Task: estimate the GW (G₀W₀@r2SCAN) result for orthorhombic LaInO3 in Pnma (start: r²SCAN).
Answer: computed energy band gap 4.7 eV

Task: estimate the r2SCAN meta-GGA result for SmCuW2O8 in P-1 (remark: 4f moments left out).
Answer: net spin moment 0.0 μB per atom

Task: estimate the r2SCAN meta-GGA result for Al3Zr4Ge in Pmm2, #25.
Answer: shear modulus μ 61 GPa and Young's modulus (Y) 156 GPa

Task: estimate the r2SCAN meta-GGA result for SnGa4Sb2Se in I-4, #82.
Answer: formation energy from the elements -0.2 eV/atom

Q: What does G₀W₀@r2SCAN give for Bi2O2Se in I4/mmm?
A: The computed G0W0 band gap is 1.25 eV.

Task: estimate the HSE06 hybrid DFT result for ScAl7N8 in Cm.
Answer: V/N 11 Å3/atom

Task: estimate the r2SCAN+rVV10 result for In3CuSb2Te2 in Cmm2, #35.
Answer: net spin moment 0.0 μB per atom

Q: What does r2SCAN meta-GGA give for RhFe2B2 in P4/mbm, #127 (remark: the magnetic order is undecided)?
A: The net spin moment is 1.1 μB per atom.

Task: estimate the r2SCAN meta-GGA result for RhZnLa2O6 in P2_1/c, #14 (remark: the magnetic order is undecided).
Answer: net spin moment 0.1 μB per atom

Task: estimate the the study of a defect (r2SCAN+rVV10, against HSE06's band edges) result for the Ag_i defect in Sc2TeS2 in Immm, #71.
Answer: defect formation enthalpy at mid-gap E_F under the growth conditions most favourable to the defect 0.02 eV and energy to form the interstitial from its elemental reservoir at a mid-gap Fermi level 0.02 eV

Q: What does r2SCAN+rVV10 give for Tb3Se2 in R-3m, #166?
A: The density is 7.99 g/cc, the signed distance to the hull of all other phases (positive above) is 9 meV atom⁻¹ and the density of states at the Fermi level is 0.46 per eV per atom.

Q: What does r2SCAN+rVV10 give for Bi10Ba11 in Immm, #71?
A: The bulk modulus B is 30 GPa.